Calculated properties

crystal & space group & method & remark & B/G & longitudinal sound velocity vL [km/s] & shear-wave speed cs [km/s] & mean sound velocity vm [km/s] & θ_Debye [K] & minimum lattice thermal conductivity [W m-1 K-1] \\
\hline
Y3Ni8In & R3m & r2SCAN meta-GGA & metallic, and in good metals electrons carry most of the heat & 2.61 & 5.03 & 2.53 & 2.84 & 345 & 0.94 \\
VMnCoPt & Pmmm, No. 47 & r2SCAN meta-GGA & metallic, and in good metals electrons carry most of the heat & 1.73 & 5.07 & 2.90 & 3.22 & 404 & 1.1 \\
MnIn2GaO6 & P1 & r2SCAN+U & - & 2.27 & 6.39 & 3.37 & 3.77 & 501 & 1.5 \\
NaSm2IrO6 & P21/c & r2SCAN meta-GGA & - & 2.25 & 5.06 & 2.68 & 2.99 & 383 & 1.1 \\
magnesium hafnate & Pnma, No. 62 & r2SCAN meta-GGA & - & 1.81 & 6.51 & 3.68 & 4.09 & 543 & 1.5 \\
La₄RhPt₃ & Pmm2, No. 25 & r2SCAN meta-GGA & metallic, and in good metals electrons carry most of the heat & 4.05 & 3.35 & 1.44 & 1.63 & 166 & 0.41 \\
HgAsP & P1 & r2SCAN meta-GGA & - & 2.02 & 2.75 & 1.50 & 1.68 & 173 & 0.38 \\
Cu₄Au & C2/m, No. 12 & r2SCAN meta-GGA & metallic, and in good metals electrons carry most of the heat & 3.70 & 4.29 & 1.91 & 2.16 & 275 & 0.83 \\
LaNi₅Si₃ & Cmcm, No. 63 & r2SCAN meta-GGA & metallic, and in good metals electrons carry most of the heat & 2.23 & 6.14 & 3.25 & 3.63 & 450 & 1.2 \\
Hf₂AsTe₂ & R3̄m, No. 166 & r2SCAN+rVV10 & metallic, and in good metals electrons carry most of the heat & 1.53 & 3.02 & 1.79 & 1.98 & 199 & 0.42 \\
Cu₆TaVS₈ & P4̄m2, No. 115 & r2SCAN meta-GGA & - & 1.62 & 4.24 & 2.47 & 2.74 & 300 & 0.69 \\
InP₄N₇ & Pmn2₁, No. 31 & r2SCAN meta-GGA & - & 1.22 & 7.94 & 4.97 & 5.47 & 714 & 1.9 \\
La₄Sb₂PSe & P2/m, No. 10 & r2SCAN+rVV10 & metallic, and in good metals electrons carry most of the heat & 1.73 & 4.41 & 2.52 & 2.80 & 264 & 0.53 \\
Pd₂AuF₆ & C2/m, No. 12 & r2SCAN+rVV10 & - & 2.96 & 2.68 & 1.29 & 1.45 & 174 & 0.47 \\
Ba3ZnON2 & P4/mmm & r2SCAN meta-GGA & - & 2.16 & 4.30 & 2.30 & 2.57 & 273 & 0.63 \\
La₄Rh & I4₁/amd, No. 141 & r2SCAN meta-GGA & metallic, and in good metals electrons carry most of the heat & 2.12 & 2.97 & 1.60 & 1.79 & 163 & 0.32 \\